Calculated properties

Q: What does r²SCAN + spin-orbit coupling give for LuGaTeO6 in #149?
A: The valence-band spin-splitting energy is 17 meV and the spin splitting ΔCB is 0.00 meV.